Simulation summary

rev-vdW-DF2 predicts that the band of the symmetric C-H stretch of CH3 bonded to Si (3 modes per cell) at the reacting site after the step SiMe3(NMe2) → SiMe3* + NMe2* on siloxane-terminated α-quartz SiO2(0001) (simulation cell of 1.4 nm²) (remark: such values missed their lab check in r2SCAN+rVV10; the product may have lower forms) has a harmonic vibrational frequency (intensity-weighted average) of 2940 cm^-1.

r²SCAN gives Si on Al's site next to interstitial H in theta-Al2O3 in C2/m (charge 0, C1 symmetry, local vibrational mode: the highest of 3, mainly a stretch of Si-H) a harm. freq. of 2223 cm^-1 and a harmonic vibrational frequency of the deuterated defect (H → D) of 1592 cm^-1.